{"formula": "CsSrIrCl6", "sg": "P312", "xc": "r2SCAN+rVV10", "formation energy from the elements [eV/atom]": -1.78}
{"formula": "Zr4Ni2In5", "sg": "P2/m", "xc": "DFT-r2SCAN", "formation energy from the elements [eV/atom]": -0.45}